First-principles data

RPBE//r2SCAN+rVV10 gives the reaction O-H* + Hf(OiPr)4 → O-Hf(OiPr)3* + iPrOH (first ligand exchange) on α-cristobalite SiO2(101) with 4.9 single silanols per nm² (1.63 nm² cell) (remark: not checked against measurements) an adsorption energy before reaction (negative if bound) of 0.46 eV, a reaction energy (from the separated reactants to the separated products) of -0.03 eV, a reaction energy (from the separated reactants to the adsorbed products, before desorption) of 0.37 eV and a desorption energy of the gaseous product of -0.40 eV.
HSE06-D3(BJ)//r2SCAN+rVV10 predicts that the etch step (*Si)(*SiH)SiCl2 + Cl2(g) → (*SiH)SiCl3 + *SiCl (Cl2 breaking the Si-Si back bond; once the site has reacted with 1 HCl) on Si(110) surface with each topmost Si atom bonded to one H atom (cell area 1.25 nm²) (remark: not checked against measurements) has an adsorption energy before reaction (negative if bound) of -0.25 eV and a reaction energy (from the separated reactants to the product) of -4.11 eV.